Relaxed structures from a DFT study of these cases:
- RuO4 adsorbed on a full inhibitor layer of 1-octanethiol (bound by OctSH → C8H17S* + ½ H2; 5.6 per nm²) on bare TiN(100)
- the reaction [C8H17S]* + RuO4 → [C8H17S]ORuO3* at a full inhibitor layer of 1-octanethiol (bound by OctSH → C8H17S* + ½ H2; 5.6 per nm²) on bare TiN(100)
- the reaction RuO4 → RuO3* + O* at a full inhibitor layer of 1-octanethiol (bound by OctSH → C8H17S* + ½ H2; 5.6 per nm²) on bare TiN(100)
- RuO4 adsorbed on a full inhibitor layer of 1-octanethiol (bound by OctSH → C8H17S* + ½ H2; 5.6 per nm²), less one molecule per cell, on bare TiN(100)
- the reaction RuO4 → RuO3* + O* at a full inhibitor layer of 1-octanethiol (bound by OctSH → C8H17S* + ½ H2; 5.6 per nm²), less one molecule per cell, on bare TiN(100)

They can include metastable forms and reference structures, such as a clean host or a free molecule. Learned potentials proposed many of the starting structures, and made any amorphous part.

A slab (C72H153N80O4RuS9Ti80), relaxed in r2SCAN+rVV10 with the first 80 atoms held:
399
Lattice="13.3585 0 0 0 13.3585 0 0 0 32.5" pbc="T T F"
N 0 0 6
N 6.679 0 6
Ti 4.676 0.668 6
Ti 11.355 0.668 6
N 2.672 1.336 6
N 9.351 1.336 6
Ti 0.668 2.004 6
Ti 7.347 2.004 6
N 5.343 2.672 6
N 12.023 2.672 6
Ti 3.34 3.34 6
Ti 10.019 3.34 6
N 1.336 4.008 6
N 8.015 4.008 6
Ti 6.011 4.676 6
Ti 12.691 4.676 6
N 4.008 5.343 6
N 10.687 5.343 6
Ti 2.004 6.011 6
Ti 8.683 6.011 6
N 0 6.679 6
N 6.679 6.679 6
Ti 4.676 7.347 6
Ti 11.355 7.347 6
N 2.672 8.015 6
N 9.351 8.015 6
Ti 0.668 8.683 6
Ti 7.347 8.683 6
N 5.343 9.351 6
N 12.023 9.351 6
Ti 3.34 10.019 6
Ti 10.019 10.019 6
N 1.336 10.687 6
N 8.015 10.687 6
Ti 6.011 11.355 6
Ti 12.691 11.355 6
N 4.008 12.023 6
N 10.687 12.023 6
Ti 2.004 12.691 6
Ti 8.683 12.691 6
Ti 0 0 8.112
Ti 6.679 0 8.112
N 4.676 0.668 8.112
N 11.355 0.668 8.112
Ti 2.672 1.336 8.112
Ti 9.351 1.336 8.112
N 0.668 2.004 8.112
N 7.347 2.004 8.112
Ti 5.343 2.672 8.112
Ti 12.023 2.672 8.112
N 3.34 3.34 8.112
N 10.019 3.34 8.112
Ti 1.336 4.008 8.112
Ti 8.015 4.008 8.112
N 6.011 4.676 8.112
N 12.691 4.676 8.112
Ti 4.008 5.343 8.112
Ti 10.687 5.343 8.112
N 2.004 6.011 8.112
N 8.683 6.011 8.112
Ti 0 6.679 8.112
Ti 6.679 6.679 8.112
N 4.676 7.347 8.112
N 11.355 7.347 8.112
Ti 2.672 8.015 8.112
Ti 9.351 8.015 8.112
N 0.668 8.683 8.112
N 7.347 8.683 8.112
Ti 5.343 9.351 8.112
Ti 12.023 9.351 8.112
N 3.34 10.019 8.112
N 10.019 10.019 8.112
Ti 1.336 10.687 8.112
Ti 8.015 10.687 8.112
N 6.011 11.355 8.112
N 12.691 11.355 8.112
Ti 4.008 12.023 8.112
Ti 10.687 12.023 8.112
N 2.004 12.691 8.112
N 8.683 12.691 8.112
N 6.68 0.003 10.239
Ti 4.674 0.671 10.231
Ti 11.368 0.676 10.227
Ti 0.683 1.985 10.248
Ti 7.335 2.002 10.232
N 5.349 2.672 10.237
Ti 3.35 3.312 10.236
Ti 10.002 3.328 10.238
Ti 5.988 4.662 10.238
Ti 12.704 4.67 10.224
Ti 1.992 5.998 10.241
Ti 8.69 6.019 10.224
Ti 11.342 7.338 10.234
Ti 4.678 7.363 10.227
Ti 0.685 8.688 10.224
Ti 7.324 8.684 10.239
Ti 3.334 10.043 10.25
Ti 10.029 10.021 10.224
Ti 5.99 11.373 10.236
Ti 12.682 11.351 10.241
Ti 2.046 12.712 10.231
Ti 8.661 12.682 10.229
N 2.675 1.339 10.254
N 9.348 1.326 10.271
N 12.025 2.674 10.275
N 1.345 3.991 10.266
N 8.005 4.012 10.272
N 3.996 5.349 10.273
N 10.689 5.33 10.264
N 6.676 6.671 10.271
N 13.354 6.684 10.268
N 2.675 8.015 10.273
N 9.341 8.024 10.268
N 12.027 9.341 10.265
N 5.331 9.368 10.271
N 1.333 10.701 10.273
N 8.01 10.677 10.27
N 4.012 12.025 10.251
N 10.679 12.031 10.273
N 0.01 13.349 10.271
N 4.701 0.691 12.163
N 3.369 3.34 12.249
N 12.756 4.696 12.248
N 8.746 6.043 12.247
N 2.059 12.717 12.224
N 11.422 0.696 12.264
N 0.645 1.943 12.321
N 7.388 2.028 12.324
N 9.952 3.301 12.299
N 5.938 4.655 12.278
N 1.939 5.976 12.3
N 11.286 7.308 12.288
N 4.727 7.381 12.254
N 0.73 8.715 12.259
N 7.275 8.653 12.296
N 3.276 10.036 12.325
N 10.07 10.045 12.264
N 12.612 11.312 12.279
N 6.018 11.365 12.257
N 8.625 12.64 12.27
Ti 9.364 1.323 12.379
Ti 12 2.693 12.377
Ti 1.344 3.959 12.381
Ti 8.006 4.03 12.37
Ti 10.702 5.324 12.37
Ti 3.988 5.387 12.366
Ti 6.694 6.674 12.377
Ti 13.354 6.698 12.373
Ti 2.673 7.985 12.388
Ti 9.342 8.037 12.379
Ti 12.031 9.327 12.371
Ti 5.295 9.399 12.389
Ti 8.036 10.64 12.375
Ti 1.329 10.705 12.374
Ti 10.677 12.049 12.372
Ti 0.011 13.343 12.38
Ti 6.698 13.348 12.532
Ti 5.349 2.683 12.596
Ti 2.734 1.29 12.748
Ti 3.999 12.111 12.768
O 3.501 0.095 14.202
O 6.356 0.032 14.26
O 5.183 2.367 14.325
S 10.207 0.203 14.518
S 11.607 4.171 14.496
S 7.588 5.505 14.487
S 3.576 6.864 14.515
S 12.912 8.143 14.503
S 8.902 9.492 14.537
S 0.792 12.132 14.528
S 2.156 2.963 14.568
S 4.909 10.689 14.63
H 5.497 4.474 15.112
H 12.141 10.88 15.084
H 8.215 12.354 15.114
H 0.244 1.615 15.184
H 9.657 2.938 15.212
H 1.604 5.654 15.205
H 10.957 6.884 15.168
H 6.921 8.264 15.18
H 2.866 9.546 15.262
Ru 4.959 0.735 15.357
C 12.821 11.547 15.627
C 8.871 13.046 15.642
C 0.949 2.259 15.722
C 10.369 3.611 15.702
C 6.32 4.94 15.656
C 2.326 6.304 15.711
C 11.654 7.557 15.681
C 7.639 8.9 15.71
C 3.571 10.21 15.773
H 8.277 0.581 15.861
H 12.246 12.433 15.908
H 9.814 4.497 16.019
H 1.784 7.195 16.039
H 11.084 8.436 15.989
H 7.094 9.784 16.05
H 3.043 11.135 16.02
H 0.379 3.095 16.132
H 5.927 5.838 16.137
H 7.227 3.063 16.179
H 2.165 0.617 16.366
H 11.525 2.008 16.538
H 3.483 4.691 16.522
H 12.782 5.948 16.547
H 8.722 7.235 16.527
H 0.51 9.923 16.57
C 6.904 3.985 16.681
H 4.644 8.621 16.735
H 9.868 11.464 16.682
C 1.687 1.496 16.809
C 11.045 2.931 16.882
C 2.979 5.591 16.885
C 12.301 6.874 16.877
C 8.256 8.158 16.886
C 0.032 10.863 16.863
C 9.371 12.409 16.923
O 4.929 0.603 17.01
C 4.146 9.554 17.021
H 7.803 4.432 17.12
H 2.492 2.127 17.205
H 11.845 3.581 17.258
H 3.755 6.239 17.311
H 13.097 7.52 17.266
H 9.056 8.77 17.319
H 0.82 11.496 17.289
H 5.056 3.124 17.382
H 4.917 10.21 17.443
H 7.435 11.576 17.38
H 10.12 13.051 17.403
H 6.385 7.293 17.529
H 11.524 9.989 17.519
H 13.354 0.404 17.585
H 1.203 4.57 17.556
H 10.508 5.931 17.627
H 9.276 1.974 17.663
H 2.307 8.627 17.672
C 5.92 3.657 17.795
C 12.331 10.609 17.932
C 8.216 12.158 17.889
C 0.784 1.072 17.955
C 10.088 2.619 18.022
C 1.98 5.222 17.975
C 11.31 6.582 17.998
C 7.229 7.838 17.97
C 3.092 9.271 18.087
H 5.533 4.594 18.216
H 11.862 11.563 18.208
H 7.744 13.113 18.152
H 1.462 6.128 18.314
H 10.821 7.517 18.298
H 0.27 1.954 18.356
H 9.609 3.547 18.36
H 6.81 8.773 18.36
H 2.597 10.208 18.37
H 6.938 1.896 18.494
H 8.212 6.08 18.732
H 2.027 12.832 18.699
H 3.116 3.61 18.839
H 11.256 1.021 18.871
C 6.548 2.834 18.909
H 12.412 4.986 18.937
H 13.309 8.968 18.932
H 9.105 10.472 18.881
H 4.181 7.681 19.044
C 1.554 0.39 19.077
C 7.803 7.022 19.12
C 10.787 1.957 19.201
C 2.628 4.534 19.168
C 11.958 5.943 19.22
C 12.887 9.948 19.186
C 8.651 11.433 19.154
H 7.415 3.377 19.308
C 3.68 8.613 19.33
H 2.382 1.04 19.39
H 11.612 2.599 19.539
H 3.432 5.174 19.558
H 12.788 6.577 19.559
H 8.655 7.56 19.555
H 0.369 10.544 19.565
H 6.698 10.661 19.631
H 9.445 12.008 19.65
H 4.772 1.893 19.667
H 4.465 9.26 19.744
H 5.94 6.169 19.784
H 0.839 3.591 19.906
H 10.993 9.216 19.916
H 9.012 1.066 20.022
C 5.587 2.523 20.046
H 10.143 5.118 20.033
H 1.85 7.691 19.994
H 13.189 12.809 19.96
C 7.517 11.188 20.14
C 6.788 6.72 20.214
C 0.68 0.07 20.279
C 1.65 4.222 20.292
C 11.853 9.786 20.294
C 9.858 1.673 20.369
H 5.121 3.456 20.387
C 10.99 5.727 20.375
C 2.649 8.317 20.413
H 7.097 12.149 20.463
H 1.172 5.153 20.623
H 6.371 7.662 20.593
H 11.457 10.773 20.567
H 0.241 1.002 20.658
H 9.422 2.616 20.723
H 10.562 6.693 20.672
H 2.165 9.251 20.723
H 6.712 0.9 20.902
H 7.784 4.98 21.004
H 8.381 9.43 21.026
H 1.821 11.771 21.045
H 10.966 0.014 21.179
C 6.254 1.84 21.232
H 2.727 2.577 21.167
H 12.039 4.09 21.299
H 3.721 6.687 21.32
H 12.77 8.102 21.274
C 7.364 5.924 21.377
C 7.954 10.386 21.357
C 1.42 12.728 21.407
C 10.542 0.966 21.53
C 2.294 3.532 21.487
C 12.403 9.102 21.538
H 7.082 2.465 21.59
C 11.623 5.063 21.59
C 3.239 7.622 21.632
H 2.294 13.327 21.696
H 3.138 4.139 21.842
H 8.21 6.475 21.808
H 6.016 9.592 21.827
H 11.398 1.564 21.872
H 12.479 5.663 21.929
H 13.28 9.654 21.898
H 8.769 10.915 21.87
H 4.476 0.935 22.021
H 5.529 5.029 22.043
H 4.04 8.244 22.055
H 8.743 0.128 22.342
H 0.474 2.709 22.276
H 1.411 6.706 22.293
H 10.512 8.426 22.311
C 6.829 10.113 22.346
H 13.013 11.923 22.329
C 5.298 1.564 22.384
H 9.79 4.29 22.398
C 6.346 5.625 22.469
C 1.33 3.291 22.64
C 0.548 12.483 22.631
C 9.607 0.7 22.7
H 4.838 2.507 22.7
C 10.652 4.87 22.747
C 2.214 7.32 22.718
C 11.387 8.984 22.666
H 6.406 11.064 22.688
H 5.89 6.563 22.803
H 11.017 9.984 22.923
H 0.184 0.087 23.009
H 0.918 4.251 22.972
H 10.254 5.846 23.05
H 1.737 8.254 23.036
H 9.204 1.655 23.061
H 7.699 8.33 23.22
H 6.424 13.306 23.295
H 7.403 3.95 23.358
H 1.631 10.762 23.385
H 2.363 1.598 23.52
C 7.287 9.29 23.543
H 10.664 12.349 23.511
C 5.965 0.898 23.579
H 3.278 5.666 23.631
H 11.663 3.191 23.678
C 6.945 4.894 23.663
H 12.331 7.313 23.675
C 1.278 11.736 23.738
C 1.968 2.572 23.82
C 10.277 13.315 23.846
C 11.278 4.177 23.95
C 2.816 6.613 23.924
C 11.96 8.314 23.908
H 6.755 1.531 23.991
H 7.722 5.497 24.14
H 8.071 9.812 24.098
H 2.153 12.297 24.077
H 11.121 0.526 24.244
H 2.802 3.151 24.229
H 6.467 9.085 24.234
H 12.116 4.757 24.347
H 12.799 8.89 24.309
H 5.248 0.697 24.378
H 6.188 4.667 24.417
H 3.593 7.226 24.389
H 1.25 2.409 24.626
H 0.635 11.564 24.603
H 2.062 6.396 24.683
H 11.212 8.218 24.697
H 9.581 13.13 24.667
H 10.554 4.042 24.756

A slab (C72H153N80O4RuS9Ti80), relaxed in r2SCAN+rVV10 with the first 80 atoms held:
399
Lattice="13.3585 0 0 0 13.3585 0 0 0 32.5" pbc="T T F"
N 0 0 6
N 6.679 0 6
Ti 4.676 0.668 6
Ti 11.355 0.668 6
N 2.672 1.336 6
N 9.351 1.336 6
Ti 0.668 2.004 6
Ti 7.347 2.004 6
N 5.343 2.672 6
N 12.023 2.672 6
Ti 3.34 3.34 6
Ti 10.019 3.34 6
N 1.336 4.008 6
N 8.015 4.008 6
Ti 6.011 4.676 6
Ti 12.691 4.676 6
N 4.008 5.343 6
N 10.687 5.343 6
Ti 2.004 6.011 6
Ti 8.683 6.011 6
N 0 6.679 6
N 6.679 6.679 6
Ti 4.676 7.347 6
Ti 11.355 7.347 6
N 2.672 8.015 6
N 9.351 8.015 6
Ti 0.668 8.683 6
Ti 7.347 8.683 6
N 5.343 9.351 6
N 12.023 9.351 6
Ti 3.34 10.019 6
Ti 10.019 10.019 6
N 1.336 10.687 6
N 8.015 10.687 6
Ti 6.011 11.355 6
Ti 12.691 11.355 6
N 4.008 12.023 6
N 10.687 12.023 6
Ti 2.004 12.691 6
Ti 8.683 12.691 6
Ti 0 0 8.112
Ti 6.679 0 8.112
N 4.676 0.668 8.112
N 11.355 0.668 8.112
Ti 2.672 1.336 8.112
Ti 9.351 1.336 8.112
N 0.668 2.004 8.112
N 7.347 2.004 8.112
Ti 5.343 2.672 8.112
Ti 12.023 2.672 8.112
N 3.34 3.34 8.112
N 10.019 3.34 8.112
Ti 1.336 4.008 8.112
Ti 8.015 4.008 8.112
N 6.011 4.676 8.112
N 12.691 4.676 8.112
Ti 4.008 5.343 8.112
Ti 10.687 5.343 8.112
N 2.004 6.011 8.112
N 8.683 6.011 8.112
Ti 0 6.679 8.112
Ti 6.679 6.679 8.112
N 4.676 7.347 8.112
N 11.355 7.347 8.112
Ti 2.672 8.015 8.112
Ti 9.351 8.015 8.112
N 0.668 8.683 8.112
N 7.347 8.683 8.112
Ti 5.343 9.351 8.112
Ti 12.023 9.351 8.112
N 3.34 10.019 8.112
N 10.019 10.019 8.112
Ti 1.336 10.687 8.112
Ti 8.015 10.687 8.112
N 6.011 11.355 8.112
N 12.691 11.355 8.112
Ti 4.008 12.023 8.112
Ti 10.687 12.023 8.112
N 2.004 12.691 8.112
N 8.683 12.691 8.112
Ti 11.362 0.682 10.22
Ti 0.676 1.975 10.246
Ti 7.341 2.022 10.219
N 5.352 2.67 10.242
Ti 3.363 3.308 10.229
Ti 10.007 3.335 10.236
Ti 5.992 4.674 10.23
Ti 12.694 4.673 10.221
Ti 1.989 5.993 10.229
Ti 8.688 6.02 10.226
Ti 11.342 7.337 10.232
Ti 4.677 7.369 10.229
Ti 0.688 8.685 10.224
Ti 7.322 8.694 10.244
Ti 10.035 10.017 10.22
Ti 12.686 11.357 10.245
N 4.011 12.026 10.174
Ti 8.681 12.673 10.213
N 6.69 0.009 10.253
Ti 4.659 0.646 10.268
N 2.674 1.333 10.28
N 9.35 1.333 10.265
N 12.026 2.675 10.271
N 1.342 3.986 10.259
N 8.008 4.02 10.272
N 3.997 5.348 10.269
N 10.687 5.332 10.263
N 6.676 6.681 10.27
N 13.352 6.682 10.264
N 2.671 8.005 10.262
N 9.341 8.025 10.27
N 12.032 9.34 10.265
N 5.329 9.372 10.274
Ti 3.344 10.057 10.278
N 1.338 10.7 10.28
N 8.009 10.68 10.273
Ti 5.965 11.37 10.275
N 10.686 12.029 10.264
Ti 2.063 12.698 10.282
N 0.003 13.347 10.266
N 4.713 0.701 12.208
N 8.743 6.046 12.244
N 10.084 10.042 12.248
N 1.968 12.737 12.223
N 11.414 0.698 12.258
N 0.653 1.951 12.344
N 3.356 3.343 12.27
N 9.957 3.311 12.294
Ti 1.356 3.967 12.299
N 5.952 4.682 12.262
N 12.744 4.694 12.251
N 1.929 5.961 12.281
N 11.288 7.308 12.287
N 4.725 7.381 12.256
N 0.728 8.707 12.255
N 7.279 8.664 12.3
N 3.243 9.901 12.299
N 12.62 11.313 12.276
N 6.059 11.363 12.288
N 8.649 12.648 12.268
Ti 6.8 0.049 12.355
Ti 9.392 1.339 12.375
N 7.384 2.033 12.358
Ti 12.013 2.697 12.372
Ti 7.993 4.039 12.36
Ti 10.704 5.315 12.374
Ti 3.994 5.371 12.355
Ti 6.69 6.695 12.386
Ti 13.339 6.688 12.366
Ti 2.664 7.953 12.387
Ti 9.354 8.036 12.378
Ti 12.045 9.332 12.367
Ti 5.251 9.432 12.395
Ti 8.032 10.634 12.385
Ti 1.388 10.708 12.375
Ti 10.661 12.047 12.36
Ti 13.349 13.327 12.383
Ti 5.344 2.706 12.567
Ti 2.675 1.25 12.653
Ti 4.687 12.569 13.681
O 6.191 13.226 14.214
O 5.202 2.625 14.329
O 3.367 0.414 14.37
S 10.19 0.21 14.51
S 11.586 4.141 14.521
S 7.612 5.624 14.518
S 3.559 6.801 14.512
S 12.92 8.108 14.502
S 8.968 9.533 14.531
S 0.795 12.074 14.536
S 2.081 2.895 14.799
S 4.914 10.389 14.767
H 12.15 10.795 15.048
H 8.167 12.386 15.068
H 0.231 1.375 15.155
H 9.609 2.921 15.191
H 1.573 5.601 15.196
H 10.949 6.865 15.161
H 7.022 8.337 15.306
H 2.798 9.342 15.308
H 5.603 4.627 15.401
Ru 4.018 1.842 15.587
C 12.812 11.464 15.609
C 8.811 13.088 15.598
C 10.316 3.583 15.703
C 2.3 6.244 15.701
C 11.654 7.528 15.675
H 8.213 0.628 15.782
C 0.801 2.055 15.795
C 6.398 5.243 15.822
C 7.744 9.013 15.774
C 3.497 9.985 15.85
H 12.22 12.343 15.879
H 9.765 4.476 16.005
H 1.76 7.137 16.025
H 11.096 8.414 15.984
H 0.135 2.852 16.123
H 5.955 6.2 16.114
H 7.199 9.915 16.057
H 2.985 10.924 16.073
H 3.501 4.664 16.523
H 12.753 5.901 16.546
H 2.007 0.471 16.591
H 11.401 1.95 16.578
H 0.457 9.826 16.574
H 7.374 3.554 16.721
H 8.788 7.396 16.733
H 9.755 11.508 16.691
H 4.512 8.381 16.836
C 10.945 2.891 16.904
C 2.941 5.533 16.882
C 12.285 6.834 16.875
C 13.353 10.778 16.856
C 9.298 12.481 16.901
C 1.441 1.334 16.967
C 7.056 4.562 17.012
C 8.375 8.375 16.999
C 4.021 9.321 17.113
O 4.55 1.745 17.161
H 11.754 3.522 17.292
H 7.965 5.111 17.288
H 3.675 6.199 17.349
H 13.088 7.468 17.269
H 9.215 8.992 17.34
H 0.789 11.396 17.287
H 10.085 13.111 17.334
H 2.144 2.016 17.454
H 1.186 4.422 17.465
H 11.467 9.938 17.501
H 4.798 9.959 17.55
H 7.359 11.725 17.484
H 13.097 0.162 17.625
H 10.474 5.917 17.614
H 9.14 1.984 17.674
H 2.161 8.418 17.746
H 6.508 7.644 17.799
H 5.221 3.946 17.947
C 1.924 5.091 17.928
C 12.277 10.551 17.915
C 8.171 12.324 17.917
C 0.474 0.861 18.04
C 9.959 2.62 18.034
C 11.283 6.557 17.991
C 7.366 8.237 18.136
H 7.734 13.309 18.131
C 6.132 4.481 18.222
C 2.949 9.058 18.163
H 11.818 11.513 18.176
H 9.494 3.563 18.342
H 1.358 5.965 18.273
H 10.807 7.498 18.288
H 13.267 1.721 18.41
H 6.966 9.23 18.38
H 2.461 10.001 18.436
H 5.825 5.494 18.511
H 3.088 3.497 18.799
H 12.353 4.944 18.942
H 13.219 8.905 18.942
H 1.718 12.655 18.854
H 11.05 1.001 18.95
H 9.032 10.676 18.998
H 7.099 2.782 19.111
C 2.561 4.402 19.129
H 4.039 7.475 19.127
C 1.228 0.217 19.197
C 10.623 1.969 19.242
C 11.911 5.91 19.218
H 8.323 6.604 19.159
C 12.816 9.897 19.181
C 8.659 11.687 19.209
C 6.773 3.784 19.414
C 7.951 7.609 19.392
C 3.529 8.405 19.41
H 2.04 0.888 19.506
H 3.335 5.058 19.547
H 11.475 2.588 19.557
H 12.748 6.532 19.563
H 0.309 10.481 19.552
H 9.526 12.25 19.579
H 7.682 4.325 19.711
H 8.83 8.187 19.709
H 0.783 3.39 19.815
H 4.307 9.055 19.83
H 10.917 9.199 19.923
H 10.083 5.106 20.026
H 6.738 11.054 19.96
H 8.825 1.176 20.121
H 1.706 7.461 20.062
H 12.862 12.644 20.092
C 1.562 4.049 20.224
H 6.083 6.954 20.242
H 4.959 3.085 20.321
C 11.781 9.769 20.291
C 7.613 11.616 20.313
C 9.693 1.773 20.43
C 10.932 5.714 20.368
C 0.346 13.278 20.398
H 1.044 4.962 20.539
C 2.495 8.099 20.484
H 11.393 10.765 20.544
H 7.25 12.628 20.538
C 5.842 3.664 20.613
C 6.965 7.528 20.551
H 9.293 2.745 20.739
H 10.508 6.686 20.65
H 13.259 0.857 20.751
H 6.599 8.535 20.79
H 1.998 9.028 20.79
H 5.474 4.661 20.891
H 2.659 2.44 21.149
H 1.474 11.636 21.219
H 10.736 0.111 21.323
H 11.959 4.079 21.321
H 12.684 8.096 21.305
C 2.194 3.39 21.443
H 3.586 6.486 21.398
H 8.508 9.96 21.353
H 6.855 2.014 21.548
C 12.325 9.104 21.549
C 1.092 12.613 21.545
C 10.37 1.104 21.619
C 11.554 5.061 21.594
H 7.94 5.894 21.552
C 8.157 10.974 21.582
C 3.092 7.418 21.707
C 6.492 3.011 21.826
H 3.012 4.021 21.811
C 7.565 6.895 21.798
H 1.978 13.21 21.798
H 11.264 1.678 21.898
H 12.415 5.658 21.924
H 13.205 9.658 21.9
H 9.046 11.528 21.91
H 7.384 3.584 22.116
H 8.445 7.473 22.11
H 3.885 8.051 22.125
H 0.366 2.544 22.196
H 10.425 8.467 22.317
H 9.715 4.318 22.419
H 1.274 6.482 22.364
H 6.274 10.344 22.406
H 8.557 0.423 22.545
H 12.684 11.878 22.521
C 1.204 3.141 22.575
H 4.673 2.32 22.727
H 5.724 6.203 22.662
C 11.304 9.017 22.675
C 7.156 10.912 22.727
C 9.463 0.968 22.833
C 10.581 4.902 22.755
C 2.07 7.105 22.791
C 0.232 12.432 22.789
H 0.771 4.098 22.886
H 10.945 10.024 22.918
C 5.56 2.889 23.023
H 10.188 5.886 23.034
C 6.594 6.793 22.967
H 6.798 11.924 22.951
H 13.25 0.057 23.132
H 9.127 1.964 23.144
H 1.583 8.035 23.108
H 6.211 7.792 23.208
H 5.199 3.887 23.302
H 2.239 1.475 23.505
H 1.293 10.724 23.6
H 11.591 3.242 23.72
H 3.152 5.462 23.7
H 12.215 7.341 23.705
H 10.456 12.616 23.725
C 1.822 2.447 23.78
H 8.115 9.275 23.777
C 11.854 8.349 23.927
C 0.961 11.717 23.917
C 10.134 0.265 24.004
H 6.55 1.216 23.984
C 11.205 4.234 23.972
H 7.609 5.171 23.985
C 2.681 6.404 23.996
C 7.749 10.284 23.982
C 6.211 2.226 24.229
H 2.633 3.044 24.205
C 7.227 6.171 24.204
H 1.849 12.275 24.226
H 11.021 0.811 24.334
H 12.695 8.916 24.335
H 8.595 10.872 24.347
H 12.043 4.822 24.357
H 3.452 7.024 24.46
H 1.083 2.281 24.568
H 7.085 2.79 24.566
H 8.069 6.772 24.559
H 11.095 8.268 24.708
H 10.481 4.116 24.781
H 1.931 6.176 24.756
H 7.016 10.216 24.789
H 0.323 11.592 24.794
H 9.46 0.176 24.859
H 6.511 6.082 25.024
H 5.519 2.152 25.069
